First-principles data

P1 Ti1 (I41md) was studied in SOGGA, where its net magnetic moment μ equals 0.19 μB per atom. Within GGA-PBEsol, Ba4V2Se5S3 (P1) is found to have a net magnetic moment μ of 0.14 μB per atom. Gd at a substitutional site (GdW) in W (1 in 32) was studied in PBEsol+U (remark: doubtful), where its density of states within about 0.4 eV of the Fermi energy equals 0.432 states/eV per atom. Within GGA-PBEsol, Ti-site Er (ErTi) (6-fold site) in TiO2(B) (1 in 12) is found to have an a of 12.30 angstrom, a lattice constant b of 3.761 angstrom, a lattice constant c of 6.590 angstrom, an avg. dopant–NN distance (6 neighbors) of 2.123 angstrom and a ΔV_atom/V_atom of 2.789 %. As2 Ca1 Mn2 (P-3m1) was studied in GGA-PBEsol, where its density of states within about 0.4 eV of the Fermi energy equals 0.497 states/eV per atom and its highest spin magnetic moment among all atomic sites equals 3.300 μ_B. Within r²SCAN, a neutral missing Al atom (VAl) in ordered LaGa0.8Al0.2 (P4/mmm) (40-atom cell) is found to have a density of states within about 0.4 eV of the Fermi energy of 0.661 states/eV per atom. Within r2SCAN+rVV10, a neutral Mn-on-Te antisite (MnTe) in Mn1 S6 Te2 (C2/m) (27-atom cell) is found to have an average outward breathing displacement of the defect's nearest neighbours of -0.276 angstrom and a max. displacement of host atoms of 0.534 angstrom. Br-site S (SBr) (3-fold site) in ordered Cs0.6Li0.4Br (Cm) (1 in 15) was studied in LC-ωPBE, where its computed HOMO-LUMO gap equals 7.749 eV, its total spin moment per cell equals 1 μ_B and its highest spin magnetic moment among all atomic sites equals 0.656 μ_B. Within rev-vdW-DF2, NiO (I4/mmm) is found to have a net magnetic moment μ of 0.75 μB per atom. Within rev-vdW-DF2, a sheet of CoSI (C2/m) (1 layer) is found to have an ionisation energy of 5.10 eV. Within r²SCAN, a neutral missing Mn atom (VMn) (site 1 of 2) in Cs2 Mn3 Se4 (Ibam) (36-atom cell) (remark: not the ground state) is found to have a total spin moment per cell of 53 μ_B and a highest spin magnetic moment among all atomic sites of 4.489 μ_B. Within HISS, K2Ni4TeSe3 (Amm2) (remark: doubtful: it relaxed to a cell whose proportions differ from the given one's by over 8%) is found to have a cell volume per atom of 22.0 Å^3/atom. N substituting for O in Y2Sc6O (Fm-3m) (1 in 4) was studied in GGA-PBEsol, where its substitutional energy equals 2.34 eV. Br5 Cs2 Mo1 O1(100) (I4mm) (11.2 Å film) was studied in HISS, where its net magnetic moment μ equals 0.11 μB per atom. Within HSE06, Si substituting for C in Hf2CN (R3m) (1 in 7) is found to have a density of states within about 0.4 eV of the Fermi energy of 0.251 states/eV per atom. Ag2 Cr2 Mn1 S6(110) (C2/m) (10.1 Å film) was studied in LDA+U (remark: doubtful: the gap is so narrow that the bands may be crossed or inverted), where its computed E_gap equals 0.08 eV. Within HISS, B2 NiMn is found to have a density of states within about 0.4 eV of the Fermi energy of 0.116 states/eV per atom, a spin polarization ratio near the Fermi energy of 99.46 % and a highest spin magnetic moment among all atomic sites of 4.142 μ_B. A neutral Mn-on-Ge antisite (MnGe) in Ge1 Mn2 Ni1 (P4/mmm) (32-atom cell) was studied in r2SCAN+rVV10, where its density of states within about 0.4 eV of the Fermi energy equals 0.636 states/eV per atom, its spin polarization ratio near the Fermi energy equals -25.45 %, its total spin moment per cell equals 64.75 μ_B and its highest spin magnetic moment among all atomic sites equals 3.765 μ_B. The (010) surface of Pb3TeO4I2 (Amm2) (11.4 Å film) was studied in HISS+SOC, where its ionisation energy equals 7.17 eV. Within TASK, Ni1 S4 V2(010) (C2/m) (7.9 Å film) is found to have a computed E_gap of 0.00 eV. Within HSE06, a neutral missing Zn atom (VZn) in Al2 Se1 Te3 Zn1 (P1) (35-atom cell, from the pure elements) (remark: doubtful: it includes the strain energy of another functional's geometry) is found to have a ΔE_f of 2.91 eV. Within r²SCAN, hexagonal TiB2(10-11) (10.1 Å film) is found to have an electron work function of 4.54 eV. In experiments on TiB2 (P6/mmm), the work function is 4.19 eV. bcc Au was studied in r²SCAN, where its a equals 3.280 angstrom, its density ρ equals 18.54 g/cm³, its average nearest-neighbor distance equals 2.841 angstrom and its mean bond length at the Au site for 8-fold coordination equals 2.841 angstrom. Measurements on Au (fcc, Fm-3m) find a density of 19.31 g/cm³. Ir1 Mn1 Ti1 Zn1(110) (F-43m) (8.5 Å film) was studied in r²SCAN (remark: doubtful), where its average nearest-neighbor distance equals 2.533 angstrom, its vertical distance between the film's topmost and bottommost nuclei equals 6.922 angstrom and its minimum nearest-neighbour distance equals 2.464 angstrom. Sc-site La (LaSc) in wolframite-type ScNbO4 (1 in 4) was studied in LDA (remark: doubtful: it includes the strain energy of another functional's geometry), where its substitutional energy equals 0.54 eV. Within GGA-PBEsol, Co3 Ni6 Pd1 (P21/m) is found to have a lowest zone-center optical phonon frequency (negative if imaginary) of 113.1 cm-1. ordered Si0.5Sn0.5 (C2) was studied in r2SCAN+rVV10, where its computed E_gap equals 0.37 eV. Al2 Ca1 Zn4(101) (I4/mmm) (4.1 Å film) was studied in HSE06 (remark: doubtful: it includes the strain energy of another functional's geometry), where its specific surface energy equals 0.90 J/m2. Within r²SCAN, C substituting for N (3-fold site) in KH8N3 (C2221) (1 in 18) is found to have a total spin moment per cell of 1 μ_B. Ni-site Ag (AgNi) in γ-Ni2SiO4 (1 in 8) was studied in PBEsol+SOC (remark: doubtful: the moment doesn't fit the electron count, so bands are partly filled on this k-mesh), where its total spin moment per cell equals 14.41 μ_B, its highest spin magnetic moment among all atomic sites equals 1.556 μ_B and its largest orbital moment magnitude on any atom equals 0.146 μ_B. Bi2 Ge3 S6 (R3m) was studied in r2SCAN+rVV10, where its a equals 3.810 angstrom and its lattice constant c equals 60.34 angstrom. Vanadium-site Cr (Cr_V) (next to 3 S and 3 Se) in Pt2 S3 Se5 V2 (P1) (1 in 4) was studied in B1WC (remark: doubtful), where its computed widest gap in the density of states around E_F equals 0.701 eV and its computed HOMO-LUMO gap equals 0.701 eV.